Computed values

Task: estimate the optB88-vdW result for a neutral Si vacancy defect (Vac_Si) (site 5 of 7) in monoclinic CSi7 in C2/m (supercell of 32 atoms).
Answer: density of states within about 0.4 eV of the Fermi level 0.156 states/eV per atom

Task: estimate the WC result for La substituting for Sr in SrIr2 in I41/amd (under -1% of biaxial strain in the (001) plane, 25% La).
Answer: density of states within about 0.4 eV of the Fermi level 0.834 states/eV per atom

Q: What does PBE+D3(BJ) give for the tetragonal HgK2O2 (100) surface in I4/mmm (d_slab = 7.8 Å)?
A: The ionization potential is 2.78 eV.

Q: What does HSE06 give for the rhombohedral ordered Mg0.5Cd0.5Te (11-20) surface in R3m (d_slab = 4.6 Å)?
A: The electron affinity is 2.97 eV.

Task: estimate the LDA result for the rhombohedral Sb (0001) surface (d_slab = 11.0 Å) (remark: doubtful: it includes the strain energy of another functional's geometry).
Answer: surface energy 0.33 J/m²

Q: What does vdW-DF-cx give for the orthorhombic AsIn3PSb (100) surface in Imm2 (d_slab = 4.4 Å)?
A: The ionization potential is 4.71 eV.

Q: What does PBE give for the hexagonal ordered Ta0.5Nb0.5C (11-20) surface in P-6m2 (d_slab = 4.5 Å)?
A: The density of states within about 0.2 eV of the Fermi level is 0.603 states/eV per atom.

Q: What does r2SCAN give for tetragonal BiO2Y2 in I4/mmm?
A: The formation energy is -2.96 eV per atom.